DFT results

We ran DFT-r2SCAN on Ru on Rh's site in Rh [Fm-3m] (108-site supercell) and found that its magnetic moment of Ru is 0.00 μB.